Computed values

compound; space group; case; theory; remark; result
indium adatom on free-standing monolayer hexagonal BN; -; -; HSE06 hybrid DFT; "lacks dispersion, which matters here; such sites, shapes and spins missed their lab check"; "In–N bond length to the nearest neighbor (q = 0) 3.32 angstrom; Bader partial charge on the In atom, cell charge 0 0.05 e; In–N bond length to the nearest neighbor (q = -1) 3.45 angstrom; Bader partial charge on the In atom, cell charge -1 -0.72 e"
amorphous indium gallium zinc oxide with an atomic ratio of In:Ga:Zn = 10:1:1; -; "In atom (with a share of the trapped electrons; neighbours O at 2.15, 2.21, 2.24, 2.27 and 2.42 Å; nearest metal In at 3.20 Å; 1.81 Å from the defect) at an O vacancy (charge 0; the missing O was bonded to 3 In; nearest metals In at 1.8 Å, In at 1.8 Å, In at 3.0 Å, In at 3.2 Å and In at 3.5 Å)"; LAK on r2SCAN geometries; "such values missed their lab check, which had only other elements; a learned potential made the glass"; "nuclear quadrupole interaction constant C_Q(¹¹⁵In) -160 MHz; quadrupolar asymmetry parameter η_Q 0.14"
amorphous form of InGaZnO₄; -; "O atom (bonded to 1 In, 2 Ga and 1 Zn; to 1 In and 2 Ga without the defect; 3.56 Å from the defect) at an O vacancy (charge 0; the missing O was bonded to 3 In and 1 Zn; nearest metals In at 1.7 Å, Zn at 1.7 Å, In at 2.3 Å, In at 2.6 Å and Ga at 3.6 Å)"; r2SCAN meta-GGA; "such values missed their lab check; a learned potential made the glass"; "¹⁷O NMR quadrupolar coupling parameter C_Q 3.73 MHz; quadrupolar asymmetry parameter η_Q 0.23"
inverse perovskite Sc₃InC; -; r2SCAN-relaxed structure; r2SCAN with spin–orbit coupling; its Fermi surface is small, so slight doping could change this greatly; "ballistic conductance per unit area across the (001) plane 0.0329 ×10¹⁵ S/m²; ballistic conductance per unit area across the (110) plane 0.0301 ×10¹⁵ S/m²; ballistic conductance per unit area across the (111) plane 0.0309 ×10¹⁵ S/m²"
O_i in an m-ZrO₂(010) stack between TiN(001) electrodes with 5.5 O/nm² in excess; -; 2.5 Å from the outermost atomic plane of the electrode at interface 1, 9.2×10¹³ cm⁻²; DFT (PBEsol); one site in one model; "Bader charge transfer from defect to electrode, in electrons gained by the electrode -0.86; Bader charge of the O atom -1.07 e"
wurtzite ZnO:Si with 2.08% cation-site substitution and 2.08% of cation sites vacant for charge compensation; -; zero stress, one Zn₄₆SiO₄₈ special quasirandom structure (SQS); DFT (PBEsol); the same calculation in r2SCAN+rVV10 missed its lab check; "ε_xx^∞ (x ⊥ c) 5.08; ε_∞,∥ 5.17"
gas-phase reaction SnMe3(O2CH) → SnHMe3 + CO2; -; -; PBE0-D3(BJ); not checked against measurements; "ΔH‡ (298 K), one step 152.4 kJ mol⁻¹; ΔS‡ (298 K, 1 bar), one step -5 J/(mol K)"
perovskite-type LaAlO₃; -; (001)-oriented film under +2% biaxial strain, space group Imma; r2SCAN+rVV10; not checked against measurements; "strain energy E_strain relative to the zero-stress cell 45.1 meV per formula unit; ⟨σ_∥⟩ (tension positive) 6.7 GPa"
reaction Ru(tmm)* → Ru(CH2C(CH)CH2)* + H* on Ru(10-15); -; tmm: trimethylenemethane; r2SCAN+rVV10//rev-vdW-DF2; this method puts whole depositions too far uphill; ΔE of reaction with adsorbates at infinite separation -0.27 eV
the reaction Pt(CH3)2(Cp)* → Pt(CH3)(Cp)* + CH3* on Si-terminated PtSi(011) (axes b < a < c); -; -; r2SCAN+rVV10//rev-vdW-DF2; "the same calculation in rev-vdW-DF2 missed its lab check; the barrier may be far too high, as the path may not begin at the reactant's lowest pose"; E_a from the adsorbed reactant 0.76 eV
quartz (SiO₂); P3₂21; B interstitial, charge +1, atom: B with 3 O at 1.31 to 1.52 Å, part of the defect; PBEsol ΔSCF on r2SCAN geometries; such values missed their lab check, which had only other elements; B 1s core-level binding energy shift relative to substitutional B on the Si site in charge state -1 2.89 eV
β-Ga₂O₃; C2/m; As atom occupying an O lattice site, O site with Ga coordination number 3 and average bond distance 1.91 Å, supercell moment 1 μB for charge 0, 0 μB for charge -1; HSE06 hybrid DFT; "one charge is never the lowest (negative U); the host also self-traps holes; such barriers missed their lab check, and real ones can be far lower"; Marcus hole-capture barrier, q = -1 0.80 eV
Al_i in CDO (SiCOH), CH3/Si = 2/3; -; averaged over the lowest-energy site in each cell; PBEsol on r2SCAN geometries; "not checked against measurements; the glass is a bond-switching model"; "(1+/2+) defect level above the top of the valence band 0.22 eV; (0/1+) defect level above the top of the valence band 4.31 eV"
an adlayer of atomic Cl on Si-terminated MnP-type RhSi(011) (axes b < a < c); -; 1.58 nm² cell; optB88-vdW//rev-vdW-DF2; not checked against measurements; "adlayer formation energy per adsorbate at 0.6/nm², with gas-phase Cl₂ as the reference state -2.27 eV; adlayer formation energy per adsorbate at 2.5/nm², with gas-phase Cl₂ as the reference state -2.25 eV; adlayer formation energy per adsorbate at 3.8/nm², with gas-phase Cl₂ as the reference state -2.22 eV; adlayer formation energy per adsorbate at 5.1/nm², with gas-phase Cl₂ as the reference state -2.21 eV; adlayer formation energy per adsorbate at 6.3/nm², with gas-phase Cl₂ as the reference state -2.06 eV; adlayer formation energy per adsorbate at 7.6/nm², with gas-phase Cl₂ as the reference state -1.98 eV"
Si–Ge bond cleavage in SiF₃-GeH₃ (a cluster model of SiGe) by HF₂⁻ in aqueous solution; -; 3 additional explicit H₂O, etchant at 1 mol L⁻¹, associative reaction path; LC-ωPBE-D3(BJ)/SMD//B3LYP-D4; "this method missed its lab check; the change with temperature is unreliable; ωB97M-V's barriers for Ge and SiGe are far above those from measured etch rates"; log10 of the Eyring rate constant per bond (s⁻¹) at 80 °C and 1 M etchant 3.4
SiGe (F-43m) with Pb replacing 3.12% of the Ge atoms (7.3×10²⁰ cm⁻³); -; non-SOC calculation, ordered alloy host at its undoped r2SCAN lattice constants, periodic neutral impurity array; HSE06 on r2SCAN geometries; this method missed its lab check; calculated change in E_g with doping (host-like valence edge to host-like conduction edge) -0.050 eV
CuAl2; I4/mcm; free-standing 1.12 nm thick (101) film, 18 atomic layers, both faces Al-terminated and cut 0.34 Å above the next Cu layer, 300 K, current along [010]; PBEsol on rescaled r2SCAN geometries; "not checked against measurements; partly reconstructed from the ideal cut"; "ballistic conductance divided by width (G_b/W) 8.98 G₀/nm; conductance per unit cross-section in the ballistic limit 0.618 ×10¹⁵ S/m²; Sharvin conductance per unit area relative to the bulk value 0.648; electrical conductivity normalized to the bulk value for the same constant relaxation time 0.414"
gas-phase dissociative ionization e⁻ + RuCpCl(CO)2 → RuCp(CO)2 + Cl⁺ + 2 e⁻; -; -; r2SCAN-D4//ωB97X-D3(BJ); not checked against measurements; thermochemical threshold E_th(0 K) 16.34 eV
a-In-Zn-O (cation ratio In:Zn = 1:3); -; "Zn atom (bonded to 4 O; 3.75 Å from the defect) at interstitial H (charge +1; as a hydroxyl; nearest metals Zn at 2.1 Å, Zn at 2.4 Å, In at 2.6 Å, In at 2.7 Å and Zn at 2.7 Å)"; LAK on r2SCAN geometries; "such values missed their lab check; a learned potential made the glass; includes a lasting rearrangement of the glass"; ⁶⁷Zn quadrupole coupling constant (C_Q) 15.4 MHz
amorphous indium gallium zinc oxide with an atomic ratio of In:Ga:Zn = 2:2:1; -; "O atom (bonded to 1 Ga and 2 Zn; 3.99 Å from the defect) at interstitial H (charge +1; as a hydroxyl; nearest metals Ga at 2.3 Å, Ga at 2.5 Å, Zn at 2.6 Å, In at 2.7 Å and Zn at 3.2 Å)"; HSE06 on r2SCAN geometries; "such values missed their lab check; a learned potential made the glass"; ¹⁷O NMR quadrupolar coupling parameter C_Q 5.36 MHz
Si-doped polar orthorhombic (Pca2_1) HfO₂ with Si on 6.25% of cation sites, the dopants filling adjacent cation planes normal to the polar phase's c axis in turn; -; mechanically free, Hf₃₀Si₂O₆₄ cell, monodomain, long axis as 1, polarization as 3, sign of P taken from the fluorite reference; r2SCAN meta-GGA; "not checked against measurements; uncertain, as one strain is very soft"; "piezoelectric strain constant d33 -1.7 pm/V; piezoelectric strain constant d31 -7.4 pm/V; piezoelectric strain constant d32 -0.6 pm/V; piezoelectric strain constant d15 -9.2 pm/V; piezoelectric strain constant d24 5.8 pm/V"
Si(100)-(2×1), with one H on each dimer atom; -; "surface Si atom (bonded to H and Si, and to 2 C of the adsorbate; 2.4 Å above the adsorbate-free surface's top heavy atom) beside reacted InMe3 (split into CH3In (on Si) and 2 × CH3 (on Si)), coverage 0.85 per nm²"; r2SCAN+rVV10; other products may be lower; "internuclear distance of the silicon-hydrogen bond 1.49 angstrom; r(Si-Si) 2.37 angstrom; Si(surface)-C(adsorbate) bond distance 1.87 angstrom"
HF* dissociation to F* and H* on the Si-terminated CoSi₂(111) surface; -; -; rev-vdW-DF2; this method missed its lab check; "E_a from the adsorbed reactant 0.31 eV; apparent activation barrier, referenced to the gas-phase reactant 0.08 eV"
polar orthorhombic (Pca21) ZrO₂ with Ta on 12.5% of the cation sites and N on 6.25% of the anion sites; -; no applied stress, one quasirandom Zr₂₈Ta₄O₆₀N₄ supercell, single-domain homogeneous reversal by way of the T phase (P4_2/nmc); HSE06 on r2SCAN+rVV10 geometries; -; calculated band-gap energy (at the transition state) 4.75 eV